1. KAlTe2 (space group Immm, orthorhombic): SCAN+rVV10 energy per atom referenced to the C2/c structure 63.41 meV atom⁻¹
2. AgSbS2 (space group I41/amd): PET-OMat-S (machine-learned potential) energy per atom referenced to the C2/c structure 75.11 meV atom⁻¹